Simulation summary

MgCd3S2Se2 (R3m) | DFT-PBEsol | elastic constant C13 38.78 GPa | elastic constant C33 86.67 GPa | elastic constant C44 14.01 GPa | Poisson's ratio (Hill average) 0.365 | longitudinal speed of sound in a polycrystal 4.049 km/s | transverse speed of sound in a polycrystal 1.867 km/s